DFT results

## Hf2CN (space group #10), point defect H_N (site 1 of 2), on 1 of 6 sublattice sites
LDA results
remark: doubtful: it includes the strain energy of another functional's geometry
ΔE_sub: 3.49 eV

## MnSe (space group #166), point defect Sb_Mn, on 1 of 14 sublattice sites
SevenNet-0 (machine-learned potential) results
ΔE_sub: 0.74 eV

## ordered Ge0.125Si0.875 (space group #6), point defect P_Si (site 7 of 7), on 1 of 28 sublattice sites
PET-OMat-S (machine-learned potential) results
ΔE_sub: 0.05 eV

## VSiC2 (space group P3m1), Ga substituting for Si (site 2 of 2), 1 in 8
PBE results
ΔE_sub: 1.47 eV

## Mg3Zn2CdO6 (space group #157), point defect Li_Zn, on 1 of 6 sublattice sites
PET-OMat-S (machine-learned potential) results
ΔE_sub: 0.39 eV

## Li2ZnSi3 (space group #8), point defect In_Si (next to 3 Li and 4 Si), on 1 of 12 sublattice sites
PET-OMAD-S (machine-learned potential) results
ΔE_sub: 0.01 eV

## ordered Cd0.5Hg0.5Te (space group #160), point defect In_Hg, on 1 of 7 sublattice sites
SevenNet-l3i5+D3(BJ) (machine-learned potential) results
ΔE_sub: -0.33 eV

## LaIrSi3 (space group #107), point defect Ge_Si (5-fold site), on 1 of 15 sublattice sites
PBEsol results
ΔE_sub: 0.21 eV

## In2Ga2As3Sb (space group #160), point defect Mg_In (next to 4 As), on 1 of 8 sublattice sites
PBEsol results
remark: doubtful
ΔE_sub: -0.10 eV

## ordered Ga0.5Al0.5 (space group #166), point defect Pb_Ga, on 1 of 25 sublattice sites
LDA results
remark: doubtful: it includes the strain energy of another functional's geometry
ΔE_sub: 0.89 eV

## Ge3N4 (space group P31c), C substituting for N (site 3 of 4), 1 in 16
PBE+D3 results
remark: doubtful: it includes the strain energy of another functional's geometry
ΔE_sub: 2.62 eV

## Ru3IrNi2Al6 (space group #99), point defect Cu_Ni (site 2 of 2), on 1 of 4 sublattice sites
rSCAN results
remark: doubtful: it includes the strain energy of another functional's geometry
ΔE_sub: 0.76 eV